First-principles data

Crystal, Symmetry, System, Method, Remark, Result
*Al(CH3)3Br → *Al(CH3)2Br + *CH3 on the Al-terminated (110) facet of Al3Ti, -, -, optB88-vdW//rev-vdW-DF2, "the same calculation in rev-vdW-DF2 missed its lab check; only an estimate, as no saddle converged; further bonds break past the saddle", energy barrier for the surface reaction from the adsorbed initial state 0.33 eV
In-Ga-O in the amorphous phase (In:Ga at. ratio 3:1), -, "O vacancy (charge +1; the missing O was bonded to 1 In and 2 Ga; nearest metals Ga at 1.7 Å, Ga at 2.2 Å, In at 2.2 Å, In at 3.2 Å and Ga at 3.2 Å)", DFT-HSE06, not checked against measurements; a learned potential made the glass, "relative energy E_rel (zero at the mean of the two neighboring charge states, positive for a never-stable form) 0.50 eV"
the gas-phase dissociative electron attachment e⁻ + Si(OMe)3(OtBu) → Si(OMe)3⁻ + OtBu, -, -, ωB97M-V//ωB97X-D3(BJ), not checked against measurements, minimum energy thermochemically required for the reaction at 0 K 3.96 eV
H2* + F* → HF* + H* on Rh(111), -, -, harmonic transition-state theory on RPBE//rev-vdW-DF2, -, log10 of the forward reaction rate per site in s⁻¹ at unit coverages and 200 °C 10.9; log10 of the forward reaction rate per site in s⁻¹ at unit coverages and 300 °C 11.1; log10 of the forward reaction rate per site in s⁻¹ at unit coverages and 400 °C 11.2; log10 of the backward rate constant in site⁻¹ s⁻¹ at 300 °C and unit coverages 4.9
"calcium- and hafnium-codoped wurtzite AlN, with 8.33% and 8.33% of cation sites occupied, respectively", -, "zero stress, one Al40Ca4Hf4N48 special quasirandom structure (SQS)", DFT-r2SCAN, -, "static dielectric constant perpendicular to c at fixed strain 8.74; static dielectric constant parallel to c at constant strain, ε∥^S 10.98"
[Co(C6H4O2)(H2O)4] in aqueous solution, -, "octahedral, quartet, ligand bound by 2 phenolic O; ligand, in any protonation state: catecholate", B3LYP-D4/C-PCM with no outer waters, -, highest normal-mode frequency (harmonic) 3836 cm^-1
Ir, Fm-3m, "freestanding 1.16 nm (100) film, 6 atomic planes, ordered array of 6.7 N adatoms per nm² on the upper surface", DFT-r2SCAN, not checked against measurements; the adsorbed layer is unstable against desorbing as molecules, "nitrogen adsorption energy ΔE_ads per adatom (referenced to ½ N2, negative if favorable, without zero-point correction) 0.06 eV"
methylated amorphous SiO2 with 2.8 Si-CH3/nm² and 1.4 OH/nm² (model of SiOCH), -, "reaction O-[C3H9Si]* + Ru(EtCp)(dmpd) → O-Ru(EtCp)* + [C3H9Si]dmpd (Ru(EtCp)(dmpd) = (2,4-dimethylpentadienyl)(ethylcyclopentadienyl)ruthenium) at a full inhibitor layer of (dimethylamino)trimethylsilane (bound by SiMe3(NMe2) + H* → SiC3H9* + C2H7N; 0.7 per nm²), lateral cell area 1.45 nm², under 10 Pa of gas", transition-state theory on rev-vdW-DF2//r2SCAN+rVV10, not checked against measurements; one patch of a glass that a learned potential made; the slab may have a lower form; with estimated vibrations, "log10 of the net rate per site in s⁻¹ at 150 °C, ignoring competing reactions -33.1; log10 of the net rate per site in s⁻¹ at 250 °C, ignoring competing reactions -27.1; log10 of the net rate per site in s⁻¹ at 350 °C, ignoring competing reactions -22.9"
clean TiN(100) surface, -, "inhibitor layer of trimethoxy(phenyl)silane (bound by SiPh(OMe)3 → SiC8H11O2* + CH3O*), 1.78 nm² periodic slab model", rev-vdW-DF2//r2SCAN+rVV10, r2SCAN+rVV10 missed its lab check on layers' densities and losses, mean reaction energy of the molecules added between 0 and 0.6 per nm² -1.77 eV
In-Ga-O in the amorphous phase (In:Ga at. ratio 2:1), -, "In atom (bonded to 6 O; 3.53 Å from the defect) at an O vacancy holding two H (charge +2; as one H on metal and a hydroxyl; the missing O was bonded to 4 In; nearest metals In at 2.1 Å, In at 2.2 Å, In at 2.3 Å, In at 2.6 Å and In at 3.6 Å)", LAK on r2SCAN geometries, "such values missed their lab check, which had only other elements; a learned potential made the glass", ¹¹⁵In NQCC (C_Q) -129 MHz
one Hf atom on free-standing monolayer h-BN with a six-atom hole (one ring) whose 6 rim atoms each carry one H, -, -, rev-vdW-DF2 on r2SCAN+rVV10 geometries, not checked against measurements; a trap on the path costs more to leave; assumes that the spin changes freely, "permeation barrier across the sheet, referenced to the landing site 0.38 eV"
reaction AsH(SiH3)(g) + e⁻ → AsH(g) + SiH3⁻(g), -, -, r2SCAN-D4//ωB97X-D3(BJ), not checked against measurements, minimum energy thermochemically required for the reaction at 0 K 1.26 eV
clean RuAl(110) surface, -, "surface Al atom (bonded to 6 Ru and 3 Al, and to O of the adsorbate; level with the adsorbate-free surface's top heavy atom; one of 2 alike) beside intact adsorbed acetone, areal coverage of 1.00 per square nanometer", r2SCAN ΔSCF on r2SCAN+rVV10 geometries, "its lab check passed, but had no case like this; its calibration, in a metal, may not carry over", "Al 2p3/2 BE (vs. EF, one-point calibration to experiment) 72.26 eV"
Nb(110) with a terrace F density of 7.3 per nm², -, "etch step *NbF2 + *F → NbF3(g) (the Nb is an adatom, and takes F from the terrace), in-plane supercell area: 1.23 nm2", RPBE//r2SCAN+rVV10, not checked against measurements, activation energy 0.63 eV; reverse barrier from the adsorbed products 0.02 eV
interstitial molecular O2 in amorphous gallium zinc oxide (Ga:Zn = 2:1), -, "void-adjacent site, q = 0 geometry: triplet O2, d(O–Zn) = 2.44 Å, no metal bond on the second O, EF = E_CBM, referenced to gas-phase O2", HSE06 (relaxed in HSE06), "a learned potential made the glass; not checked against measurements, and a related check on crystals missed; without dispersion; one site in one model", "E_form, charge state 0 0.70 eV; E_form, charge state -1 -0.24 eV; E_form, charge state -2 -0.96 eV"
B19 MoIr, Pmma, -, TASK, not checked against measurements, combined area of the spin-up and spin-down Fermi surfaces 45.1 Å⁻²; average Fermi velocity 7.21 ×10⁵ m/s; density of states at the Fermi level 0.617 states/(eV atom)